We ran DFT (PBE) on orthorhombic InCuO [Pma2] (at a pressure of 2 GPa) and found that its D_calc is 6.531 g cm⁻³, its average nearest-neighbor distance is 2.021 Å, its d_min(O–first shell) is 1.839 Å, its maximum distance from O to its first-shell neighbors is 1.863 Å and its relative volume change is -9.132 %.
When orthorhombic Ga3AlAs4 [Pmm2] (uniaxial [100] strain of +1%) is calculated with DFT (PBEsol), the cell volume per atom is 22.9 Å3/atom.
We ran DFT (PBE) on tetragonal CoRuAl2 [P4/mmm] and found that its Θ_D (elastic) is 562.4 K.
When rhombohedral Ni3Fe [R-3m] (+0.5% (11-20) biaxial strain) is calculated with DFT (PBEsol), the unit-cell parameter c is 24.30 Å, the D_calc is 9.059 g cm⁻³, the average nearest-neighbor distance is 2.451 Å, the d_min(Fe–first shell) is 2.451 Å, the maximum distance from Fe to its first-shell neighbors is 2.475 Å and the ε_zz (z normal to the (11-20) plane) is -0.353 %.